DFT results

potassium cadmium telluride K<sub>2</sub>Cd<sub>3</sub>Te<sub>4</sub> (Pnma, No. 62); r2SCAN+rVV10; DOS effective mass m<sub>d</sub>* of the conduction band: 0.19 mₑ; effective density of states in the conduction band at 300 K: 2.1e+18 per cm³; energy of the next conduction band above the lowest one: 0.54 eV; effective mass of holes: 1.4 mₑ; hole DOS mass m<sub>dh</sub>: 1.6 mₑ; N<sub>v</sub> at 300 K: 5.1e+19 per cm³
thorium osmium hydride ThOsH<sub>6</sub> (R-3m, No. 166); r2SCAN; DOS effective mass m<sub>d</sub>* of the conduction band: 3.9 mₑ; effective density of states in the conduction band at 300 K: 1.9e+20 per cm³; energy of the next conduction band above the lowest one: 0.92 eV; effective mass of holes: 2.6 mₑ; hole DOS mass m<sub>dh</sub>: 12 mₑ; N<sub>v</sub> at 300 K: 1e+21 per cm³